Calculated properties

HSE06 ΔSCF on r2SCAN+rVV10 geometries predicts that a C atom (bonded to O, and to Hf of the surface) of intact adsorbed CO on bare (-111) surface of monoclinic HfO2 (areal coverage of 0.76 per square nanometer) (remark: its lab check passed, but had no case like this; less sure, as electrons probably drifted into a level that the hole pulls down) has an EB(C 1s) (adsorbate-free surface E_vac = 0, calibrated to one experimental line) of 294.74 eV.

PBEsol ΔSCF on r2SCAN+rVV10 geometries predicts that a C atom (in CO; bonded to O, and to Ru of the surface) of the adsorbed product of the step W(CO)6 → W(CO)5* + CO* on pristine ruthenium (0001) substrate (areal coverage of 0.99 per square nanometer) (remark: its lab check passed, but had no case like this; the product may have lower forms) has a C 1s BE (vs. EF, one-point calibration to experiment) of 285.63 eV.